Relaxed structures from a DFT study of Ag on Zr's site in ZrO2 (P21/c)

They can include metastable forms and reference structures, such as a clean host or a free molecule. Learned potentials proposed many of the starting structures, and made any amorphous part.

A periodic cell (AgO96Zr47, charge -2, net moment 1 μB), relaxed in HSE06:
144
Lattice="-4.2917 -10.4497 -5.2508 4.2917 -10.4497 5.2508 -11.1685 5.2249 5.2802" pbc="T T T"
Zr -3.367 -10.212 -3.718
O -4.956 -9.12 -2.717
O -4.506 -11.795 -2.479
O -4.506 -6.591 -2.501
O -2.624 -14.764 -1.836
O -7.78 -9.565 -1.818
O -2.611 -9.552 -1.831
O -2.668 -4.415 -1.807
Zr -6.059 -10.677 -1.519
Zr -6.062 -5.451 -1.525
Zr -3.822 -13.278 -1.098
Zr -8.971 -8.062 -1.086
Zr -3.816 -8.067 -1.089
O -2.101 -17.382 -0.785
O -7.257 -12.177 -0.796
O -2.119 -12.151 -0.786
O -7.249 -6.957 -0.794
O -2.096 -6.972 -0.792
O -12.391 -6.948 -0.782
O -5.383 -14.401 -0.123
O -0.243 -14.383 -0.131
O -10.532 -9.184 -0.106
O -5.389 -9.189 -0.106
O -0.214 -9.185 -0.127
O -10.509 -3.96 -0.107
O -5.407 -3.975 -0.107
O -0.225 -3.973 -0.12
O -0.135 -19.478 -0.014
O -4.937 -11.72 0.14
O -10.069 -6.497 0.145
O -4.923 -6.507 0.122
O -3.056 -13.951 0.799
O -8.206 -8.724 0.813
O -3.061 -8.741 0.803
O -13.282 -3.543 0.81
O -8.205 -3.488 0.826
O -3.086 -3.53 0.842
Zr -1.321 -18.058 1.106
Zr -6.513 -12.851 1.108
Zr -1.333 -12.837 1.097
Zr -11.656 -7.614 1.114
Zr -6.492 -7.62 1.108
Zr -1.33 -7.632 1.108
Zr -11.631 -2.392 1.124
Zr -6.488 -2.384 1.115
Zr -1.356 -2.415 1.088
Zr -4.246 -15.446 1.535
Zr 0.919 -15.448 1.518
Zr 0.982 -10.25 1.536
Zr -4.251 -10.236 1.543
Zr -9.395 -5.004 1.544
Zr -4.257 -5.022 1.538
Zr 0.919 -4.992 1.513
Zr -4.245 0.229 1.532
Zr -9.407 -10.227 1.553
O -2.537 -16.548 1.837
O -2.544 -11.351 1.842
O -7.684 -11.339 1.842
O -7.669 -6.098 1.817
O -2.535 -6.133 1.838
O -7.684 -0.877 1.837
O -2.534 -0.891 1.819
O -12.829 -6.123 1.871
O -5.798 -14.321 2.513
O -0.669 -14.345 2.493
O -10.96 -9.08 2.525
O -5.815 -9.106 2.516
O -0.715 -9.101 2.505
O -10.953 -3.881 2.528
O -5.811 -3.883 2.516
O -0.665 -3.89 2.501
O -5.811 1.352 2.518
O -0.214 -11.812 2.744
O -5.354 -6.581 2.741
O -5.335 -17.02 2.769
O -5.36 -11.79 2.77
O -10.499 -11.72 2.793
O -10.496 -6.555 2.771
O -0.201 -6.564 2.752
O -10.502 -1.347 2.778
O -5.364 -1.342 2.762
O -8.598 -14.78 3.448
O -3.483 -14.781 3.441
O -8.634 -9.564 3.436
O -3.492 -9.57 3.438
O 1.553 -9.55 3.416
O -3.492 -4.354 3.439
O -8.644 0.911 3.432
O -8.639 -4.346 3.451
Zr -6.916 -15.897 3.738
Zr -6.92 -10.668 3.749
Zr -1.754 -10.661 3.721
Zr -6.918 -5.455 3.74
Zr -1.772 -5.45 3.729
Zr -6.937 -0.214 3.737
Zr -12.075 -10.658 3.763
Zr -12.06 -5.449 3.761
Zr -12.078 -0.228 3.756
Zr -9.872 2.444 4.136
Zr -9.815 -13.288 4.154
Zr -4.668 -13.275 4.169
Zr 0.465 -13.308 4.156
Ag 3.18 -10.587 4.176
Zr -9.816 -8.054 4.177
Zr -4.683 -8.059 4.168
Zr 0.465 -8.052 4.155
Zr -4.682 -2.85 4.174
Zr -9.821 -2.834 4.183
O 2.189 -12.391 4.442
O -8.08 -6.995 4.409
O -8.101 -12.161 4.479
O -2.953 -12.17 4.467
O -2.954 -6.96 4.456
O -8.111 -1.711 4.459
O -6.226 -9.193 5.146
O -1.092 -9.181 5.146
O -6.253 -3.958 5.129
O -5.78 -6.48 5.334
O -10.937 -11.672 5.405
O -5.774 -11.719 5.398
O -0.629 -11.719 5.381
O -10.955 -6.503 5.384
O -0.645 -6.479 5.389
O -10.94 -1.275 5.405
O -5.781 -1.267 5.396
O -10.882 3.919 5.468
O -3.908 -3.51 6.048
O -9.066 -8.751 6.064
O -3.915 -8.718 6.063
O 1.242 -8.719 6.064
O -9.06 -3.469 6.076
O -9.057 1.718 6.065
Zr -7.344 -7.572 6.398
Zr -2.208 -7.602 6.368
Zr -7.333 -2.384 6.388
Zr -5.118 -10.212 6.804
Zr -5.157 -5.024 6.834
O -8.568 -6.139 6.927
O -8.546 -11.363 7.109
O -3.346 -6.083 7.08
O -8.54 -0.88 7.113
O -6.538 -3.743 7.725
O -6.717 -9.14 7.786
O -6.04 -6.665 7.891

A periodic cell (AgO96Zr47, charge -3), relaxed in HSE06:
144
Lattice="-4.2917 -10.4497 -5.2508 4.2917 -10.4497 5.2508 -11.1685 5.2249 5.2802" pbc="T T T"
Zr -3.375 -10.221 -3.737
O -4.933 -9.101 -2.771
O -4.482 -11.772 -2.49
O -4.474 -6.575 -2.518
O -2.628 -14.804 -1.816
O -2.619 -9.569 -1.83
O -7.746 -9.533 -1.83
O -2.626 -4.343 -1.812
Zr -6.047 -10.663 -1.511
Zr -6.048 -5.462 -1.523
Zr -3.813 -13.277 -1.089
Zr -8.979 -8.064 -1.094
Zr -3.808 -8.054 -1.106
O -2.067 -17.42 -0.817
O -2.081 -12.197 -0.833
O -7.252 -12.145 -0.776
O -12.409 -6.959 -0.788
O -2.082 -6.954 -0.802
O -7.262 -6.939 -0.781
O -5.358 -9.164 -0.168
O -0.202 -19.628 -0.138
O -5.379 -14.396 -0.106
O -0.237 -14.42 -0.138
O -10.562 -9.164 -0.111
O -0.226 -9.181 -0.126
O -10.543 -3.957 -0.109
O -5.369 -3.982 -0.113
O -0.239 -3.96 -0.097
O -4.922 -11.721 0.134
O -10.095 -6.491 0.13
O -4.901 -6.513 0.076
O -3.04 -13.964 0.794
O -8.234 -8.741 0.785
O -3.044 -8.718 0.801
O -13.354 -3.479 0.833
O -8.2 -3.533 0.811
O -3.05 -3.479 0.803
Zr -1.323 -18.069 1.086
Zr -1.317 -12.853 1.094
Zr -6.496 -12.829 1.125
Zr -11.644 -7.618 1.118
Zr -6.49 -7.626 1.113
Zr -1.344 -7.606 1.109
Zr -11.625 -2.369 1.108
Zr -6.494 -2.384 1.116
Zr -1.345 -2.383 1.11
Zr -4.236 -15.465 1.528
Zr 0.919 -15.446 1.525
Zr -9.388 -10.23 1.549
Zr 0.913 -10.236 1.539
Zr -9.407 -5.01 1.543
Zr -4.27 -5.022 1.536
Zr 0.907 -4.998 1.529
Zr -4.25 0.227 1.537
Zr -4.235 -10.214 1.571
O -2.501 -16.574 1.834
O -2.486 -11.371 1.765
O -12.828 -6.093 1.832
O -2.515 -6.091 1.813
O -2.524 -0.886 1.845
O -7.732 -11.391 1.862
O -7.801 -6.193 1.862
O -7.686 -0.916 1.857
O -5.965 -9.243 2.345
O -5.811 -14.346 2.515
O -0.656 -14.341 2.508
O -10.974 -9.11 2.517
O -0.654 -9.099 2.509
O -10.974 -3.881 2.525
O -5.819 -3.827 2.513
O -0.626 -3.84 2.506
O -5.784 1.328 2.541
O -5.473 -6.408 2.58
O -0.174 -11.811 2.742
O -0.185 -6.56 2.737
O -5.372 -17.024 2.757
O -10.516 -11.799 2.767
O -5.361 -11.832 2.757
O -10.535 -6.577 2.769
O -10.522 -1.354 2.772
O -5.338 -1.32 2.767
O -3.479 -14.812 3.433
O -3.478 -9.776 3.401
O -8.657 -9.568 3.448
O 1.673 -9.552 3.424
O -8.646 -4.334 3.439
O -3.486 -4.316 3.416
O -8.639 -14.767 3.463
O -8.697 0.812 3.548
Zr -6.928 -15.896 3.732
Zr -12.074 -10.676 3.743
Zr -1.793 -10.676 3.707
Zr -6.925 -5.467 3.733
Zr -1.752 -5.437 3.741
Zr -6.935 -0.215 3.741
Zr -6.865 -10.606 3.755
Zr -12.075 -5.445 3.751
Zr -12.065 -0.215 3.759
Ag -4.683 -7.975 4.096
Zr -4.676 -2.824 4.147
Zr -9.803 -13.262 4.175
Zr -4.672 -13.295 4.161
Zr 0.477 -13.282 4.167
Zr -9.83 -8.062 4.173
Zr 0.461 -8.046 4.172
Zr -9.831 -2.839 4.172
Zr -9.839 2.385 4.185
O -2.918 -12.254 4.444
O 2.195 -12.166 4.459
O -8.099 -12.149 4.488
O -8.147 -6.958 4.47
O -2.748 -6.879 4.528
O -8.115 -1.741 4.471
O -1.074 -9.192 5.149
O -6.249 -3.876 5.115
O -6.458 -9.301 5.312
O -5.729 -11.754 5.383
O -10.925 -11.712 5.396
O -0.622 -11.733 5.399
O -10.944 -6.486 5.392
O -0.469 -6.484 5.403
O -10.934 -1.265 5.401
O -5.798 -1.238 5.385
O -10.945 3.96 5.413
O -5.955 -6.329 5.469
O 1.27 -8.746 6.043
O -3.914 -3.501 6.046
O -9.128 -8.685 6.101
O -9.07 -3.502 6.074
O -9.087 1.756 6.11
O -3.886 -8.748 6.338
Zr -2.258 -7.617 6.347
Zr -7.325 -7.631 6.353
Zr -7.348 -2.392 6.355
Zr -5.123 -10.197 6.794
Zr -5.125 -4.983 6.784
O -8.539 -11.326 7.109
O -8.559 -6.117 7.122
O -3.408 -6.077 7.105
O -8.539 -0.873 7.085
O -6.686 -9.088 7.849
O -6.677 -3.875 7.766
O -6.218 -6.568 8.051
Zr -7.784 -5.448 8.992
